First-principles data

* non-crystalline In–Ga–Zn oxide with [In]:[Ga]:[Zn] = 4:2:3, O atom (of those within 4 Å) whose 1s level changes most at an O vacancy (charge 0): LAK on r2SCAN geometries (remark: such values missed their lab check; a learned potential made the glass; some sites may ionize in a larger cell; some sites include a lasting rearrangement of the glass) size of the quadrupole coupling C_Q of ¹⁷O (mean over 23 sites) 3.07 MHz, size of the quadrupole coupling C_Q of ¹⁷O (lowest of 23 sites) 1.54 MHz, size of the quadrupole coupling C_Q of ¹⁷O (highest of 23 sites) 4.76 MHz, scatter (1σ) of the size of the quadrupole coupling C_Q of ¹⁷O (over 23 sites) 0.99 MHz, size of the quadrupole coupling C_Q of ¹⁷O (mean over the 3 sites where it's bonded to 2 In, 1 Ga and 1 Zn) 2.03 MHz, size of the quadrupole coupling C_Q of ¹⁷O (mean over the 4 sites where it's bonded to 3 In and 1 Zn) 2.32 MHz
* non-crystalline In–Ga–Zn oxide with [In]:[Ga]:[Zn] = 4:1:1, hydroxyl's O at interstitial H (charge -1; with two electrons trapped on metals): HSE06 on r2SCAN geometries (remark: such values missed their lab check; a learned potential made the glass; some sites may ionize in a larger cell; some sites aren't minima in HSE06; most sites include a lasting rearrangement of the glass; most sites are probably less stable than at charge +1) size of the quadrupole coupling C_Q of ¹⁷O (mean over the 7 sites where it's bonded to 3 In) 5.43 MHz
* gallium zinc oxide (amorphous, 2 Ga per 1 Zn), O atom (of those within 4 Å) whose 1s level changes most at an O vacancy (charge 0): LAK on r2SCAN geometries (remark: such values missed their lab check; a learned potential made the glass; some sites include a lasting rearrangement of the glass) size of the quadrupole coupling C_Q of ¹⁷O (mean over 32 sites) 4.67 MHz, size of the quadrupole coupling C_Q of ¹⁷O (lowest of 32 sites) 1.97 MHz, size of the quadrupole coupling C_Q of ¹⁷O (highest of 32 sites) 6.71 MHz, scatter (1σ) of the size of the quadrupole coupling C_Q of ¹⁷O (over 32 sites) 1.03 MHz, size of the quadrupole coupling C_Q of ¹⁷O (mean over the 11 sites where it's bonded to 2 Ga and 1 Zn) 5.03 MHz, size of the quadrupole coupling C_Q of ¹⁷O (mean over the 13 sites where it's bonded to 3 Ga) 4.91 MHz
* amorphous In-Ga-Zn oxide (In:Ga:Zn = 3:2:1), O atom (of those within 4 Å) whose 1s level changes most at an O vacancy holding one H (charge +1): LAK on r2SCAN geometries (remark: such values missed their lab check; a learned potential made the glass; some sites include a lasting rearrangement of the glass) size of the quadrupole coupling C_Q of ¹⁷O (mean over the 5 sites where it's bonded to 3 In and 1 Ga) 2.36 MHz, size of the quadrupole coupling C_Q of ¹⁷O (mean over the 3 sites where it's bonded to 1 In and 2 Ga) 4.36 MHz, size of the quadrupole coupling C_Q of ¹⁷O (mean over the 3 sites where it's bonded to 1 In, 2 Ga and 1 Zn) 2.09 MHz
* non-crystalline In–Ga–Zn oxide with [In]:[Ga]:[Zn] = 2:2:1, hydroxyl's O at interstitial H (charge -1; with two electrons trapped on metals): r²SCAN (remark: such values missed their lab check; a learned potential made the glass; some sites may ionize in a larger cell; some sites aren't minima in HSE06; some sites include a lasting rearrangement of the glass; most sites are probably less stable than at charge +1) size of the quadrupole coupling C_Q of ¹⁷O (mean over 33 sites) 5.38 MHz, size of the quadrupole coupling C_Q of ¹⁷O (lowest of 33 sites) 1.76 MHz, size of the quadrupole coupling C_Q of ¹⁷O (highest of 33 sites) 7.24 MHz, scatter (1σ) of the size of the quadrupole coupling C_Q of ¹⁷O (over 33 sites) 1.11 MHz, size of the quadrupole coupling C_Q of ¹⁷O (mean over the 5 sites where it's bonded to 2 In) 5.97 MHz
* amorphous In-Ga oxide (In:Ga = 1:5), O atom (of those within 4 Å) whose 1s level changes most at an O vacancy (charge 0): LAK on r2SCAN geometries (remark: such values missed their lab check; a learned potential made the glass; some sites include a lasting rearrangement of the glass) size of the quadrupole coupling C_Q of ¹⁷O (mean over the 11 sites where it's bonded to 1 In and 2 Ga) 4.58 MHz
* reduced-density amorphous InGaZnO4 (ρ = 5.53 g cm⁻³), hydroxyl's O at interstitial H (charge +1): r²SCAN (remark: such values missed their lab check; a learned potential made the glass; some sites aren't minima in HSE06; some sites include a lasting rearrangement of the glass) size of the quadrupole coupling C_Q of ¹⁷O (mean over 37 sites) 5.99 MHz, size of the quadrupole coupling C_Q of ¹⁷O (lowest of 37 sites) 3.21 MHz, size of the quadrupole coupling C_Q of ¹⁷O (highest of 37 sites) 7.44 MHz, scatter (1σ) of the size of the quadrupole coupling C_Q of ¹⁷O (over 37 sites) 0.94 MHz, size of the quadrupole coupling C_Q of ¹⁷O (mean over the 7 sites where it's bonded to 1 Ga and 2 Zn) 6.02 MHz, size of the quadrupole coupling C_Q of ¹⁷O (mean over the 6 sites where it's bonded to 2 In) 6.44 MHz
* non-crystalline In–Ga–Zn oxide with [In]:[Ga]:[Zn] = 1:1:2, O atom (of those within 4 Å) whose 1s level changes most at an O vacancy holding one H (charge -1; with two electrons trapped on metals): r²SCAN (remark: such values missed their lab check; a learned potential made the glass; most sites may ionize in a larger cell; some sites include a lasting rearrangement of the glass; most sites are probably less stable than at charge +1) size of the quadrupole coupling C_Q of ¹⁷O (mean over the 3 sites where it's bonded to 1 In, 1 Ga and 2 Zn) 2.49 MHz, size of the quadrupole coupling C_Q of ¹⁷O (mean over the 3 sites where it's bonded to 1 In and 3 Zn) 2.24 MHz, size of the quadrupole coupling C_Q of ¹⁷O (mean over the 4 sites where it's bonded to 3 Zn) 4.68 MHz
* indium zinc oxide (amorphous, 1 In per 3 Zn), O atom (of those within 4 Å) whose 1s level changes most at an O vacancy holding one H (charge +1): r²SCAN (remark: such values missed their lab check; a learned potential made the glass; some sites aren't minima in HSE06; some sites include a lasting rearrangement of the glass) size of the quadrupole coupling C_Q of ¹⁷O (mean over 21 sites) 2.89 MHz, size of the quadrupole coupling C_Q of ¹⁷O (lowest of 21 sites) 1.16 MHz, size of the quadrupole coupling C_Q of ¹⁷O (highest of 21 sites) 5.04 MHz, scatter (1σ) of the size of the quadrupole coupling C_Q of ¹⁷O (over 21 sites) 1.00 MHz, size of the quadrupole coupling C_Q of ¹⁷O (mean over the 4 sites where it's bonded to 2 In and 2 Zn) 3.44 MHz, size of the quadrupole coupling C_Q of ¹⁷O (mean over the 10 sites where it's bonded to 1 In and 3 Zn) 2.80 MHz
* non-crystalline In–Ga–Zn oxide with [In]:[Ga]:[Zn] = 2:1:2, O atom (of those within 4 Å) whose 1s level changes most at an O vacancy holding one H (charge +1): HSE06 on r2SCAN geometries (remark: such values missed their lab check; a learned potential made the glass; some sites include a lasting rearrangement of the glass) size of the quadrupole coupling C_Q of ¹⁷O (mean over 21 sites) 3.56 MHz, size of the quadrupole coupling C_Q of ¹⁷O (lowest of 21 sites) 1.59 MHz, size of the quadrupole coupling C_Q of ¹⁷O (highest of 21 sites) 6.26 MHz, scatter (1σ) of the size of the quadrupole coupling C_Q of ¹⁷O (over 21 sites) 1.32 MHz
* indium zinc oxide (amorphous, 1 In per 1 Zn), O atom (of those within 4 Å) whose 1s level changes most at an O vacancy holding one H (charge +1): LAK on r2SCAN geometries (remark: such values missed their lab check; a learned potential made the glass; some sites aren't minima in HSE06; some sites include a lasting rearrangement of the glass) size of the quadrupole coupling C_Q of ¹⁷O (mean over 21 sites) 2.78 MHz, size of the quadrupole coupling C_Q of ¹⁷O (lowest of 21 sites) 1.51 MHz, size of the quadrupole coupling C_Q of ¹⁷O (highest of 21 sites) 4.88 MHz, scatter (1σ) of the size of the quadrupole coupling C_Q of ¹⁷O (over 21 sites) 0.91 MHz, size of the quadrupole coupling C_Q of ¹⁷O (mean over the 7 sites where it's bonded to 2 In and 2 Zn) 2.71 MHz, size of the quadrupole coupling C_Q of ¹⁷O (mean over the 7 sites where it's bonded to 3 In and 1 Zn) 2.42 MHz
* non-crystalline In–Ga–Zn oxide with [In]:[Ga]:[Zn] = 2:1:3, O atom (of those within 4 Å) whose 1s level changes most at an O vacancy (charge 0): LAK on r2SCAN geometries (remark: such values missed their lab check; a learned potential made the glass; some sites may ionize in a larger cell; some sites include a lasting rearrangement of the glass) size of the quadrupole coupling C_Q of ¹⁷O (mean over 27 sites) 2.90 MHz, size of the quadrupole coupling C_Q of ¹⁷O (lowest of 27 sites) 1.54 MHz, size of the quadrupole coupling C_Q of ¹⁷O (highest of 27 sites) 5.28 MHz, scatter (1σ) of the size of the quadrupole coupling C_Q of ¹⁷O (over 27 sites) 1.12 MHz, size of the quadrupole coupling C_Q of ¹⁷O (mean over the 3 sites where it's bonded to 2 In and 1 Ga) 3.60 MHz, size of the quadrupole coupling C_Q of ¹⁷O (mean over the 4 sites where it's bonded to 2 In and 2 Zn) 2.50 MHz
* indium zinc oxide (amorphous, 2 In per 1 Zn), O atom (of those within 4 Å) whose 1s level changes most at an O vacancy holding one H (charge +1): r²SCAN (remark: such values missed their lab check; a learned potential made the glass; some sites aren't minima in HSE06; some sites include a lasting rearrangement of the glass) size of the quadrupole coupling C_Q of ¹⁷O (mean over 24 sites) 2.90 MHz, size of the quadrupole coupling C_Q of ¹⁷O (lowest of 24 sites) 0.64 MHz, size of the quadrupole coupling C_Q of ¹⁷O (highest of 24 sites) 5.46 MHz, scatter (1σ) of the size of the quadrupole coupling C_Q of ¹⁷O (over 24 sites) 1.32 MHz, size of the quadrupole coupling C_Q of ¹⁷O (mean over the 6 sites where it's bonded to 3 In) 4.46 MHz, size of the quadrupole coupling C_Q of ¹⁷O (mean over the 6 sites where it's bonded to 3 In and 1 Zn) 2.20 MHz